{"compound": "Cu2TlAlSe2S2", "space_group": "P1", "method": "LDA", "highest zone-centre vibration of the computed cell [cm⁻¹]": 412.2}
{"compound": "χ-WCo3", "system": "+1.5% equibiaxial strain in (10-10)", "method": "EAM (force field)", "lowest optical phonon at the zone centre (negative if imaginary) [cm⁻¹]": 82.05}
{"compound": "MgZr2Al", "space_group": "P4/mmm, tetragonal", "method": "HSE", "remark": "doubtful: it includes the strain energy of another functional's geometry", "formation energy [eV/atom]": -0.25}
{"compound": "MgScIrPb", "space_group": "F-43m, cubic", "method": "HSE", "computed band gap [eV]": 0.43}